Task: estimate the revTPSS result for Ca2LaNbO6 (space group P21/c) (-1% uniaxial strain along [001]).
Answer: theoretical smallest valence-to-conduction band gap at the same k-point 3.504 eV

Q: What does WC give for cubic Pb<sub>6</sub>SiSe<sub>8</sub> (space group F-43m)?
A: The theoretical smallest valence-to-conduction band gap at the same k-point is 1.770 eV.

Task: estimate the r2SCAN result for orthorhombic In<sub>3</sub>AlNP<sub>3</sub> (space group Amm2) (on the lattice of Ga3AlNP3) (remark: doubtful: the gap is so narrow that the bands may be crossed or inverted).
Answer: theoretical smallest valence-to-conduction band gap at the same k-point 0.260 eV

Task: estimate the LDA result for triclinic Al<sub>4</sub>B<sub>2</sub>N<sub>2</sub>As<sub>3</sub>P (space group P1) (at 5 GPa) (remark: doubtful: the gap is so narrow that the bands may be crossed or inverted).
Answer: theoretical smallest valence-to-conduction band gap at the same k-point 0.115 eV

Task: estimate the HSE06+D3 result for trigonal Zr<sub>2</sub>SnS<sub>6</sub> (space group P-3m1) (-2.4% biaxial strain in the (0001) plane).
Answer: theoretical smallest valence-to-conduction band gap at the same k-point 2.281 eV, m<sub>h</sub>* (harmonic average over directions) 0.391 m₀, strain energy per atom 14.60 meV atom⁻¹ and average in-plane stress (tensile positive) -4.266 GPa

Q: What does TASK give for hexagonal AsF<sub>3</sub> (space group P6<sub>3</sub>/mmc)?
A: The theoretical smallest valence-to-conduction band gap at the same k-point is 4.350 eV.

Q: What does DD-r2SCANH give for triclinic C<sub>38</sub>H<sub>40</sub>Cl<sub>6</sub>N<sub>6</sub>O<sub>2</sub>S<sub>2</sub> (space group P-1)?
A: The theoretical smallest valence-to-conduction band gap at the same k-point is 1.275 eV.

Task: estimate the HSE06 result for monoclinic In<sub>3</sub>Ga<sub>4</sub>SbAs<sub>6</sub> (space group Cm) (+2% biaxial strain in the (001) plane).
Answer: theoretical smallest valence-to-conduction band gap at the same k-point 0.214 eV

Task: estimate the HSE06 result for hexagonal BaHOBr (space group P6<sub>3</sub>mc).
Answer: theoretical smallest valence-to-conduction band gap at the same k-point 5.859 eV and m<sub>h</sub>* (harmonic average over directions) 2.020 m₀

Task: estimate the DSH result for monoclinic C<sub>5</sub>H<sub>4</sub>Br<sub>2</sub>OS<sub>2</sub> (space group C2/c) (at 4 GPa).
Answer: theoretical smallest valence-to-conduction band gap at the same k-point 3.843 eV

Q: What does PBEsol give for tetragonal Li<sub>4</sub>Sr<sub>4</sub>Bi<sub>3</sub>Sb (space group I4mm) (+0.75% uniaxial strain along [100])?
A: The theoretical smallest valence-to-conduction band gap at the same k-point is 0.621 eV.

Task: estimate the HSE06 result for tetragonal Li<sub>2</sub>O (space group P4<sub>2</sub>/mnm).
Answer: theoretical smallest valence-to-conduction band gap at the same k-point 5.243 eV

Q: What does HSE06 give for cubic Pb<sub>2</sub>AlNbO<sub>6</sub> (space group Fm-3m)?
A: The theoretical smallest valence-to-conduction band gap at the same k-point is 3.760 eV, the G<sub>H</sub> is 98.46 GPa, the VRH Young's modulus is 251.8 GPa, the c<sub>11</sub> is 290.1 GPa, the c<sub>12</sub> is 139.5 GPa and the c<sub>44</sub> is 117.8 GPa.

Q: What does HSE12s give for monoclinic ordered CdSe<sub>0.125</sub>S<sub>0.375</sub>Te<sub>0.5</sub> (space group Pm) (at 1 GPa)?
A: The theoretical smallest valence-to-conduction band gap at the same k-point is 0.932 eV.

Q: What does mBJ give for cubic ReSTe (space group F-43m)?
A: The theoretical smallest valence-to-conduction band gap at the same k-point is 0.828 eV.

Q: What does r2SCAN give for cubic Ba<sub>2</sub>MgSeO<sub>6</sub> (space group Fm-3m)?
A: The theoretical smallest valence-to-conduction band gap at the same k-point is 1.442 eV.